DFT results

Crystal; Symmetry; Case; expt.; Method; Remark; Result
NbFe2Te3; P21/m; -; -; HSE06; -; net moment 0.80 μB per atom
GaInTe2; -; two-dimensional crystal; -; HSE06; doubtful; electron affinity 3.84 eV
PbTi2Ba3O9; Amm2; neutral native lead interstitial (Pb_i), 30-atom supercell; -; WC; doubtful; "net spin moment of the cell 0.491 μB; largest spin moment on one atom 0.253 μB"
Ti2CO; I41/amd; substitutional silicon on the carbon site (Si_C), 1 in every 8 substituted; -; r2SCAN; -; substitution energy 4.48 eV
CuPt7; Fm-3m; substitutional indium on the copper site (In_Cu), 1 in every 4 substituted; -; PBEsol; -; density of states within about 0.4 eV of the Fermi level 1.079 states/eV per atom
Hg2AsCl2; C2/m; neutral Cl vacancy (site 2 of 3), 40-atom cell; -; r2SCAN; doubtful: a label or description may not fit the structure that was computed; computed widest gap near the Fermi level 1.618 eV
InAgAuPd; I-4m2; substitutional cadmium on the palladium site (Cd_Pd), x_Cd = 20%; -; SG4; -; density of states within about 0.4 eV of the Fermi level 0.337 states/eV per atom
Sn2Rh3Ca; P6mm; neutral rhodium vacancy (V_Rh), 36-atom supercell, elemental reference states; -; r2SCAN; -; defect formation energy 1.16 eV
wurtzite-derived beryllium silicon nitride; -; substitutional vanadium on the silicon site, 1 in every 8 substituted; -; r2SCAN; -; substitution energy 2.08 eV
(110)-oriented Co8V surface; I4/mmm; 20.9 Å thick film; -; PBEsol; doubtful; "mean distance to the nearest neighbour 2.417 Å; distance between the film's outermost nuclei 19.08 Å; shortest distance between two atoms 2.379 Å"
(010)-oriented Pd5Te surface; C2/m; 11.9 Å thick film; bulk Pd5Te (phase not stated): band gap = 0 eV (a metal, no gap); PBEsol; -; computed band gap 0.00 eV
SnSrBaTe3; C2; -; -; HSE06; -; computed band gap 2.07 eV